compound & symmetry & method & remark & calculated Kane energy parameter of the lowest vertical band-to-band transition [eV] & calculated offset of the absorption edge above Eg [eV] & Δn at 589 nm & real part of the complex refractive index at 589 nm \\
\hline
HoCuO3 & Pnma & r²SCAN+U & 4f levels left out & 0.07 & 0.17 & 0.879 & 2.48 \\